| formula | space group | theory | remark | formation enthalpy [eV atom⁻¹] | experiment |
|---|---|---|---|---|---|
| gadolinium scandium oxide (GdScO3) | #156 | LAK | - | -3.70 | - |
| Pt-Rh compound Pt7Rh | #123 | GGA-PBEsol | - | 0.03 | - |
| Ga5AlAs6 | Pmm2 | PET-OMAD-S (machine-learned potential) | - | -0.33 | - |
| aluminum gallium arsenide (Al2GaAs3) | #119 | LDA | - | -0.42 | - |
| CuFeOTe | #129 | rev-vdW-DF2 | - | -0.42 | - |
| hafnium thallium aluminum arsenide (HfTlAlAs2) | #115 | r²SCAN+rVV10 | doubtful: it includes the strain energy of another functional's geometry | -0.22 | - |
| tungsten molybdenum silicide (WMo2Si6) | #21 | GGA-PBE | doubtful: it includes the strain energy of another functional's geometry | -0.40 | - |
| GeSe2 | #164 | LDA | doubtful: it includes the strain energy of another functional's geometry | -0.14 | GeSe2 (phase not stated): formation enthalpy = -0.32198 eV/atom (298.15 K) |
| Sc4InN5 | R-3m | vdW-DF-cx | doubtful: it includes the strain energy of another functional's geometry | -1.68 | - |
| W3NbS6Se2 | #156 | LDA | doubtful: it includes the strain energy of another functional's geometry | -0.96 | - |
| Zn2Sn2S3Se | #6 | GGA-PBEsol | - | -0.46 | - |
| Nb2PbS | Imm2 | GGA-PBEsol | - | -0.30 | - |